monoclinic C2H20GaNO14S2 (space group No. 4) | r2SCAN+rVV10 | formation energy -1.03 eV atom⁻¹
monoclinic magnesium nickel neptunium oxide MgNiNpO6 (space group No. 15) | r2SCAN+U | formation energy -2.24 eV atom⁻¹